compound, space group, theory, remark, net magnetization [Bohr magnetons per atom]
GaAuTe2, #72, r2SCAN, -, 0.00
Li2CoTi3P6O24, #146, r2SCAN+U, the magnetic order is undecided, 0.14
La2OSeF2, R-3m, r2SCAN, -, 0.00
GaBeCuSe3, #122, r2SCAN+rVV10, -, 0.00